{"formula": "(101) face of α-cristobalite (SiO2) bearing 4.9 single silanols (≡Si–OH) per square nanometre", "case": "reaction O-H* + SiMe(OMe)3 + H2O → O-SiMe(OMe)2* + MeOH + H2O (first ligand exchange), simulation box cross-sectional area: 1.63 nm2", "xc": "transition-state theory on HSE06-D3(BJ)//r2SCAN+rVV10 with a ωB97M-V cluster correction", "remark": "r2SCAN+rVV10 missed its lab check on barriers", "log10 of the first-order rate constant in s⁻¹ for barrier crossing from the adsorbed state at 100 °C": -6.6, "log10 of the first-order rate constant in s⁻¹ for barrier crossing from the adsorbed state at 200 °C": -2.9, "log10 of the first-order rate constant in s⁻¹ for barrier crossing from the adsorbed state at 300 °C": -0.5, "log10 of the first-order rate constant in s⁻¹ for barrier crossing from the adsorbed state at 400 °C": 1.1}